- VCoSiGe (P21/m), 2 + 2 superlattice: r2SCAN enthalpy of formation -0.22 eV/atom
- Ta2W (P4/mmm): r2SCAN+D3(BJ)-ATM enthalpy of formation -0.07 eV/atom
- trigonal CaSn2S3 (No. 164): PET-MAD-S 1.6 (machine-learned potential) enthalpy of formation -1.08 eV/atom
- cubic ordered Mg0.75Zn0.25S (No. 215): PBEsol enthalpy of formation -1.25 eV/atom